DFT results

Q: What does DD-PBE0 on HSE06 geometries give for the vacancy-titanium pair (Va<sub>In</sub>–Ti<sub>In</sub>) in bixbyite In<sub>2</sub>O<sub>3</sub> (charge -1, spin 1/2, on the In site with 6 O at a mean 2.18 Å and the In site with 6 O at a mean 2.19 Å, about C1 symmetry, nucleus: Ti with 6 O at 1.82 to 2.22 Å, part of the defect, 5.28 Å from the atom with the most spin) (remark: this charge is never the stable one)?
A: The ∫(ρ↑ − ρ↓) dV over the atom's Voronoi cell is 0.000 electrons.